Computed values

Task: estimate the HSE06+D3(BJ) result for CuSeO3 in P-1 (at 6 GPa) (remark: not the ground state).
Answer: calculated band gap 3.1 eV
In the lab, CuSeO3 (phase not stated) at ambient pressure shows a band gap of 3.9 eV.

Task: estimate the PET-OMat-S (machine-learned potential) result for Hf2TaMoC4 in I4/mmm.
Answer: lowest optical phonon at the zone centre (negative if imaginary) 118.0 cm⁻¹

Task: estimate the PET-OMat-S (machine-learned potential) result for RhPdCu6 in P4/mmm.
Answer: lowest optical phonon at the zone centre (negative if imaginary) 106.0 cm⁻¹

Task: estimate the LDA result for CsAgC2 in P4/mmm.
Answer: lowest optical phonon at the zone centre (negative if imaginary) 23.62 cm⁻¹